{"formula": "gaseous GaMe(OH)⁻", "case": "singlet, anion of: hydroxo(methyl)gallium", "xc": "ωB97X-D3(BJ)", "Ga Hirshfeld charge [e]": -0.20, "charge on the methyl ligand from Hirshfeld population analysis [e]": -0.39, "Hirshfeld charge on the OH ligand [e]": -0.42}
{"formula": "gaseous GaH3(C2H4)⁻", "case": "doublet, anion of: (ethylene)trihydridogallium", "xc": "ωB97X-D3(BJ)", "Ga Hirshfeld charge [e]": 0.09, "Hirshfeld charge on each terminal H atom bonded to the central Ga [e]": -0.22, "Hirshfeld partial charge on the coordinated ethylene [e]": -0.43, "spin population (Hirshfeld) of the gallium atom": 0.10, "spin population (Hirshfeld) of each terminal hydrogen attached to the central gallium": 0, "Hirshfeld spin population on the ethylene ligand": 0.87}
{"formula": "gaseous GaMe(hfac)⁻", "case": "triplet, anion of: (hexafluoroacetylacetonato)(methyl)gallium", "xc": "ωB97X-D3(BJ)", "remark": "a ground state's spin is unsure", "Ga Hirshfeld charge [e]": 0.29, "charge on the methyl ligand from Hirshfeld population analysis [e]": -0.25, "Hirshfeld charge on the hexafluoroacetylacetonato ligand [e]": -1.04, "spin population (Hirshfeld) of the gallium atom": 0.73, "CH3 spin population (Hirshfeld)": 0.15, "Hirshfeld spin population on the hexafluoroacetylacetonato ligand": 1.12}
{"formula": "gaseous GaCl(OEt)⁺", "case": "singlet, cation of: chloro(ethoxo)gallium", "xc": "ωB97X-D3(BJ)", "Ga Hirshfeld charge [e]": 0.89, "Cl Hirshfeld charge [e]": 0.03, "net charge on the OC2H5 ligand from Hirshfeld population analysis [e]": 0.08}
{"formula": "gaseous GaHMe", "case": "name: hydrido(methyl)gallium", "xc": "ωB97X-D3(BJ)", "Ga Hirshfeld charge [e]": 0.29, "partial charge (Hirshfeld) of the lone H on central Ga [e]": -0.14, "charge on the methyl ligand from Hirshfeld population analysis [e]": -0.16, "spin population (Hirshfeld) of the gallium atom": 0.76, "Hirshfeld atomic spin population of the lone hydrogen atom on the central gallium": 0.11, "CH3 spin population (Hirshfeld)": 0.14}
{"formula": "gaseous GaMe2(NH3)", "case": "name: amminedimethylgallium", "xc": "ωB97X-D3(BJ)", "Ga Hirshfeld charge [e]": 0.18, "Hirshfeld charge on each CH3 ligand [e]": -0.22, "Hirshfeld charge of the ammine ligand [e]": 0.26, "spin population (Hirshfeld) of the gallium atom": 0.75, "Hirshfeld spin population on each methyl ligand": 0.1, "Hirshfeld spin population on coordinated ammonia": 0.05}
{"formula": "gaseous Ga(O2CH)⁺", "case": "doublet, cation of: (formato)gallium", "xc": "ωB97X-D3(BJ)", "Ga Hirshfeld charge [e]": 0.94, "Hirshfeld charge on the formato ligand [e]": 0.06, "spin population (Hirshfeld) of the gallium atom": 0.75, "Hirshfeld spin population on the formato ligand": 0.25}
{"formula": "gaseous GaCl2(SMe)⁺", "case": "doublet, cation of: dichloro(methanethiolato)gallium", "xc": "ωB97X-D3(BJ)", "Ga Hirshfeld charge [e]": 0.60, "Hirshfeld net atomic charge on each chlorine [e]": -0.07, "Hirshfeld charge on the methanethiolato ligand [e]": 0.54, "spin population (Hirshfeld) of the gallium atom": 0.04, "Hirshfeld spin population per Cl atom": 0.00, "Hirshfeld spin population on the methanethiolato ligand": 0.96}
{"formula": "gaseous GaMe2(NH3)⁺", "case": "singlet, cation of: amminedimethylgallium", "xc": "ωB97X-D3(BJ)", "Ga Hirshfeld charge [e]": 0.67, "Hirshfeld charge on each CH3 ligand [e]": -0.03, "Hirshfeld charge of the ammine ligand [e]": 0.39}
{"formula": "gaseous GaCl3(AsH3)⁺", "case": "doublet, in loosely held pieces, cation of: (arsine)trichlorogallium", "xc": "ωB97X-D3(BJ)", "remark": "DFT may falsely share the charge between the ion's pieces", "Ga Hirshfeld charge [e]": 0.58, "minimum Hirshfeld charge on a single Cl atom [e]": -0.11, "most positive Cl net atomic charge by Hirshfeld partitioning [e]": -0.05, "spin population (Hirshfeld) of the gallium atom": 0.01, "lowest spin population on an individual chlorine atom from Hirshfeld analysis": 0.00, "highest Cl Hirshfeld spin population": 0.20}
{"formula": "gaseous GaCl(OH)⁺", "case": "singlet, cation of: chloro(hydroxo)gallium", "xc": "ωB97X-D3(BJ)", "Ga Hirshfeld charge [e]": 0.99, "Cl Hirshfeld charge [e]": 0.06, "Hirshfeld charge on the OH ligand [e]": -0.04}
{"formula": "gaseous GaMe2Cl⁻", "case": "doublet, anion of: chlorodimethylgallium", "xc": "ωB97X-D3(BJ)", "Ga Hirshfeld charge [e]": 0.07, "Hirshfeld charge on each CH3 ligand [e]": -0.32, "Cl Hirshfeld charge [e]": -0.44, "spin population (Hirshfeld) of the gallium atom": 0.72, "Hirshfeld spin population on each methyl ligand": 0.11, "spin population (Hirshfeld) of the chlorine atom": 0.06}